[r2SCAN ΔSCF on r2SCAN+rVV10 geometries] α-cristobalite SiO2(101) with 2.4 OSiMe3 and 2.4 OH per nm², C atom (in C5H8O2; bonded to 3 H and C; one of 2 alike) of reacted acetylacetone (enol) (turned into C6H11O2 (with CH3 from the slab, on Si)), coverage 0.61 per nm² (remark: its lab check passed, but had no case like this; one of several forms of this termination; other products may be lower): C 1s core ionization energy (relative to the vacuum level of the surface with no adsorbate, calibrated using one experimental peak) = 289.39 eV